Relaxed structures from a DFT study of these cases:
- a Ge dangling bond (backed by two Si and one Ge) with B in place of the Ge near the interface of SiO2 on relaxed Si0.5Ge0.5(001)
- a Ge dangling bond (backed by two Si and one Ge) near the interface of SiO2 on relaxed Si0.5Ge0.5(001)

They can include metastable forms and reference structures, such as a clean host or a free molecule. Learned potentials proposed many of the starting structures, and made any amorphous part.

A periodic cell (BGe46H3O72Si89, charge -1, net moment 1 μB), relaxed in HSE06:
211
Lattice="11.1006 0 0 0 11.1006 0 0.0499 0.6202 30.3851" pbc="T T T"
O 10.442 5.552 0.172
O 10.95 0.374 0.344
O 5.371 9.189 0.423
O 3.542 10.966 0.45
Ge 6.642 1.163 0.532
Ge 1.691 7.329 0.528
Si 4.702 4.804 0.726
Si 0.963 1.487 0.786
Si 6.619 6.314 0.774
Si 9.934 10.283 0.826
Si 9.517 4.459 0.936
Si 5.847 8.316 1.732
Si 2.711 0.34 1.816
Ge 5.627 2.939 1.927
Si 2.858 5.748 1.914
Ge 0.105 8.579 1.956
Si 8.231 0.168 2.061
Ge 10.981 3.042 2.119
Si 8.193 5.658 2.353
Ge 4.117 1.604 3.3
Si 1.453 4.391 3.331
Ge 4.232 7.201 3.254
Si 6.974 9.753 3.318
Si 1.534 9.922 3.313
Ge 9.725 7.192 3.377
Ge 9.594 1.582 3.473
Si 6.927 4.174 3.568
Ge 0.032 0.136 4.714
Si 2.779 3.002 4.728
Ge 0.025 5.727 4.74
Si 2.851 8.553 4.715
Ge 5.523 11.193 4.657
Ge 5.505 5.689 4.756
Si 8.359 8.538 4.789
Si 8.319 2.931 4.942
Ge 1.422 1.576 6.116
Ge 1.452 7.143 6.111
Ge 6.983 7.09 6.129
Si 4.15 9.897 6.136
Ge 6.92 1.471 6.172
Si 4.102 4.348 6.159
Si 9.719 4.364 6.179
Si 9.717 9.899 6.151
Ge 0.025 2.984 7.535
Ge 5.532 2.964 7.525
Si 2.752 5.706 7.53
Si 8.329 5.701 7.547
Ge 0.024 8.534 7.533
Ge 5.569 8.535 7.511
Si 8.336 11.22 7.544
Si 2.778 11.252 7.514
Ge 4.12 1.561 8.93
Ge 9.692 1.561 8.909
Si 1.414 4.345 8.928
Si 6.963 4.326 8.919
Ge 4.134 7.118 8.895
Ge 9.683 7.122 8.931
Si 1.429 9.898 8.927
Si 6.971 9.881 8.922
Si 2.772 2.989 10.307
Si 8.337 2.97 10.294
Ge 5.527 5.695 10.297
Ge 11.081 5.674 10.311
Si 2.783 8.517 10.302
Si 8.303 8.536 10.309
Ge 5.569 11.256 10.312
Ge 11.112 11.258 10.319
Ge 1.428 1.596 11.721
Ge 6.984 1.593 11.715
Si 4.108 4.347 11.703
Si 9.673 4.311 11.707
Ge 1.413 7.081 11.685
Ge 6.938 7.116 11.695
Si 4.152 9.88 11.675
Si 9.656 9.905 11.673
Si 8.29 5.679 13.047
Ge 11.037 8.488 12.999
Si 2.827 11.258 13.047
Ge 11.102 2.996 13.137
Ge 5.585 3.067 13.081
Si 2.711 5.637 13.124
Ge 5.51 8.516 13.11
Si 8.353 11.28 13.104
Si 1.369 9.874 14.276
Ge 4.234 1.587 14.432
Ge 9.695 6.999 14.428
Si 7.003 9.867 14.433
Si 6.96 4.43 14.542
Ge 4.039 7.08 14.482
Ge 9.666 1.632 14.554
Si 1.358 4.328 14.627
Si 2.56 8.483 15.739
Si 8.355 8.464 15.766
Ge 0.052 11.206 15.769
Ge 5.714 11.287 15.836
Si 2.779 2.863 15.885
Ge 5.515 5.832 15.95
Si 8.441 3.213 15.952
Ge 10.923 5.602 16.079
Ge 3.718 10.24 16.843
Si 1.982 0.835 16.958
Si 10.17 9.386 16.951
B 9.489 4.479 17.109
Si 0.74 7.654 17.073
Si 7.194 1.641 17.166
Si 4.222 4.229 17.207
Si 6.919 7.34 17.275
O 8.387 0.944 18.083
O 3.321 5.06 18.345
O 7.541 6.29 18.319
O 6.34 8.533 18.272
H 3.885 9.848 18.307
Si 5.457 2.579 18.389
O 9.787 9.844 18.496
O 1.796 0.743 18.623
O 4.317 1.429 18.686
O 0.981 7.555 18.721
Si 8.769 5.322 18.782
Si 8.916 11.008 19.195
Si 2.929 1.483 19.511
O 0.922 5.07 19.499
O 9.808 6.364 19.524
O 2.369 2.966 19.638
Si 2.428 4.546 19.593
Si 0.282 6.528 19.76
Si 6.535 9.127 19.763
O 7.585 10.348 19.845
O 5.888 3.041 19.885
O 8.062 4.495 20.038
O 9.848 0.658 20.311
O 5.098 9.649 20.33
Si 6.664 4.143 20.754
O 7.048 8 20.827
O 5.634 5.39 20.912
O 3.227 0.943 20.991
O 3.03 5.008 21.009
O 3.938 7.419 21.071
O 0.604 7 21.276
Si 4.244 5.902 21.534
Si 4.327 8.908 21.55
Si 10.451 11.406 21.774
O 3.015 9.7 22.042
O 10.023 9.877 22.017
O 0.953 11.461 22.007
O 6.903 3.47 22.206
Si 2.542 11.246 22.199
Si 6.845 7.991 22.429
O 5.426 8.73 22.751
O 9.784 1.257 22.89
Si 0.501 6.799 22.86
O 6.881 6.491 23.005
O 4.212 5.806 23.154
O 8.011 8.757 23.191
O 10.992 5.364 23.279
Si 9.567 9.067 23.317
O 10.558 7.836 23.494
O 3.081 0.647 23.642
O 1.925 6.994 23.593
Si 6.529 3.051 23.713
O 5.14 2.246 23.853
Si 9.237 1.935 24.241
O 7.633 2.002 24.239
O 9.796 3.417 24.329
Si 3.195 6.312 24.305
Si 10.081 4.961 24.546
Si 7.127 5.911 24.492
O 6.501 4.418 24.601
Si 4.044 1.413 24.693
O 8.719 5.81 24.693
O 9.639 9.907 24.657
O 2.776 5.048 25.206
O 3.91 7.399 25.263
O 3.143 2.479 25.496
O 9.705 1.177 25.589
O 6.487 6.954 25.565
O 4.703 11.529 25.818
O 10.881 5.172 25.927
Si 10.132 10.758 25.885
O 0.64 10.636 26.025
Si 3.172 3.894 26.247
Si 5.157 7.569 26.28
O 5.232 9.127 26.728
O 4.592 4.176 26.959
Si 4.498 10.532 27.092
O 9.463 10.177 27.238
O 2.906 10.315 27.292
Si 1.428 10.912 27.41
O 2.132 3.853 27.456
Si 10.608 5.06 27.503
O 4.94 6.696 27.627
O 1.348 1.387 27.684
O 9.109 5.569 27.856
O 10.792 3.526 28.032
Si 5.146 5.162 28.107
O 0.58 6.033 28.239
Si 1.162 2.868 28.261
O 6.695 4.736 28.272
O 5.016 11.122 28.532
Si 10.164 9.68 28.603
O 0.622 10.16 28.595
O 10.22 8.09 28.788
Si 7.968 5.412 28.985
Si 0.175 7.036 29.444
O 4.406 5.017 29.54
H 7.417 2.306 29.682
O 7.437 6.804 29.668
O 1.556 2.848 29.82
O 9.337 10.322 29.825
O 8.573 4.453 30.16
Si 5.051 11.256 30.175
H 2.769 8.943 30.376

A periodic cell (BGe46H3O72Si89, charge -2), relaxed in HSE06:
211
Lattice="11.1006 0 0 0 11.1006 0 0.0499 0.6202 30.3851" pbc="T T T"
O 10.455 5.532 0.173
O 10.948 0.38 0.335
O 5.367 9.188 0.421
O 3.539 10.971 0.439
Ge 6.643 1.164 0.537
Ge 1.698 7.332 0.541
Si 4.704 4.805 0.731
Si 0.96 1.491 0.792
Si 6.618 6.316 0.78
Si 9.935 10.289 0.829
Si 9.518 4.454 0.944
Si 5.844 8.317 1.736
Si 2.712 0.342 1.814
Ge 5.628 2.941 1.929
Si 2.862 5.744 1.92
Ge 0.105 8.585 1.958
Si 8.231 0.167 2.064
Ge 10.977 3.037 2.132
Si 8.195 5.662 2.355
Ge 4.117 1.605 3.301
Si 1.455 4.39 3.336
Ge 4.236 7.198 3.261
Si 6.974 9.751 3.32
Si 1.539 9.923 3.313
Ge 9.728 7.195 3.382
Ge 9.592 1.574 3.485
Si 6.932 4.173 3.568
Ge 0.039 0.13 4.72
Si 2.78 3.002 4.729
Ge 0.029 5.729 4.742
Si 2.851 8.556 4.716
Ge 5.523 11.191 4.656
Ge 5.509 5.681 4.759
Si 8.359 8.539 4.791
Si 8.316 2.928 4.944
Ge 1.426 1.577 6.119
Ge 1.455 7.147 6.116
Ge 6.984 7.087 6.13
Si 4.148 9.899 6.137
Ge 6.918 1.468 6.176
Si 4.101 4.344 6.162
Si 9.714 4.367 6.172
Si 9.719 9.896 6.155
Ge 0.025 2.997 7.519
Ge 5.531 2.964 7.53
Si 2.758 5.707 7.529
Si 8.328 5.695 7.544
Ge 0.023 8.532 7.539
Ge 5.573 8.54 7.505
Si 2.776 11.248 7.514
Si 8.338 11.221 7.543
Ge 4.115 1.557 8.936
Ge 9.694 1.573 8.897
Si 1.419 4.344 8.918
Si 6.966 4.325 8.921
Ge 4.144 7.117 8.894
Ge 9.682 7.111 8.936
Si 1.433 9.896 8.931
Si 6.974 9.88 8.921
Si 2.762 2.993 10.302
Si 8.341 2.972 10.293
Ge 5.533 5.689 10.298
Ge 11.088 5.665 10.312
Si 2.79 8.514 10.301
Si 8.305 8.533 10.31
Ge 5.574 11.249 10.312
Ge 11.113 11.27 10.309
Ge 1.426 1.598 11.725
Ge 6.986 1.588 11.709
Si 4.092 4.348 11.692
Si 9.673 4.31 11.714
Ge 1.421 7.08 11.679
Ge 6.944 7.111 11.706
Si 4.155 9.877 11.677
Si 9.655 9.921 11.652
Ge 11.037 8.502 12.967
Si 2.83 11.26 13.044
Ge 11.098 2.989 13.149
Ge 5.594 3.087 13.059
Si 2.708 5.631 13.122
Si 8.304 5.683 13.066
Ge 5.512 8.513 13.117
Si 8.353 11.277 13.096
Si 1.371 9.871 14.265
Ge 4.244 1.598 14.415
Ge 9.723 7.012 14.432
Si 7.013 9.861 14.436
Ge 4.043 7.068 14.487
Ge 9.656 1.625 14.57
Si 1.356 4.33 14.633
Si 6.973 4.424 14.552
Si 2.553 8.474 15.732
Si 8.36 8.448 15.773
Ge 0.055 11.196 15.765
Ge 5.722 11.297 15.826
Si 2.782 2.859 15.874
Si 8.453 3.236 15.966
Ge 5.535 5.826 15.954
Ge 10.909 5.591 16.098
Ge 3.723 10.237 16.829
Si 1.989 0.829 16.947
Si 10.17 9.378 16.954
B 9.439 4.54 17.077
Si 0.731 7.644 17.07
Si 7.204 1.65 17.158
Si 4.227 4.223 17.193
Si 6.925 7.339 17.288
O 8.385 0.95 18.095
O 3.331 5.049 18.345
O 6.332 8.557 18.265
H 3.89 9.842 18.293
Si 5.461 2.579 18.376
O 7.509 6.339 18.406
O 9.79 9.848 18.502
O 1.802 0.74 18.618
O 4.329 1.421 18.69
O 0.987 7.547 18.723
Si 8.752 5.342 18.769
Si 8.915 11.01 19.195
Si 2.937 1.476 19.503
O 0.927 5.056 19.497
O 9.81 6.357 19.536
O 2.378 2.958 19.649
Si 2.434 4.537 19.586
Si 0.284 6.514 19.751
Si 6.531 9.138 19.757
O 5.868 3.053 19.881
O 7.587 10.352 19.857
O 8.062 4.489 20.03
O 9.845 0.656 20.322
O 5.095 9.662 20.336
Si 6.663 4.147 20.74
O 7.036 8.012 20.829
O 5.64 5.399 20.925
O 3.228 0.934 20.988
O 3.034 5.006 21.006
O 3.933 7.424 21.063
O 0.619 6.974 21.273
Si 4.242 5.907 21.526
Si 4.32 8.912 21.546
Si 10.451 11.403 21.777
O 3.005 9.696 22.045
O 10.047 9.866 22.023
O 0.951 11.474 22.018
O 6.903 3.47 22.197
Si 2.54 11.246 22.196
Si 6.837 8.009 22.428
O 5.411 8.731 22.755
O 9.77 1.238 22.902
Si 0.488 6.769 22.851
O 6.895 6.511 23.009
O 4.201 5.824 23.148
O 7.994 8.798 23.186
O 10.993 5.329 23.278
Si 9.562 9.051 23.307
O 10.506 7.782 23.462
O 3.08 0.643 23.643
O 1.898 6.988 23.612
Si 6.519 3.058 23.699
O 5.138 2.24 23.844
O 7.628 2.023 24.244
Si 9.23 1.921 24.252
Si 3.185 6.315 24.304
O 9.829 3.386 24.37
Si 7.121 5.91 24.488
O 6.472 4.426 24.586
Si 10.085 4.941 24.552
Si 4.045 1.41 24.69
O 8.71 5.77 24.694
O 9.675 9.858 24.665
O 2.783 5.045 25.206
O 3.903 7.401 25.264
O 3.149 2.477 25.497
O 9.666 1.137 25.595
O 6.485 6.953 25.564
O 4.707 11.527 25.816
O 10.884 5.19 25.929
Si 10.131 10.731 25.889
O 0.641 10.647 26.031
Si 3.179 3.893 26.249
Si 5.152 7.567 26.278
O 5.23 9.126 26.725
O 4.598 4.173 26.962
Si 4.5 10.533 27.093
O 9.466 10.143 27.24
O 2.906 10.32 27.29
Si 1.429 10.917 27.416
O 2.138 3.853 27.457
Si 10.612 5.07 27.506
O 4.936 6.694 27.624
O 1.351 1.391 27.693
O 9.113 5.576 27.859
O 10.796 3.532 28.024
Si 5.15 5.162 28.11
O 0.588 6.038 28.24
Si 1.164 2.875 28.266
O 6.702 4.743 28.266
O 5.02 11.121 28.53
Si 10.168 9.671 28.614
O 0.624 10.158 28.595
O 10.227 8.084 28.808
Si 7.972 5.417 28.991
O 4.412 5.017 29.54
Si 0.189 7.031 29.459
H 7.414 2.299 29.68
O 7.438 6.807 29.67
O 1.551 2.86 29.825
O 9.339 10.326 29.824
O 8.575 4.453 30.16
Si 5.053 11.257 30.178
H 2.772 8.941 30.373
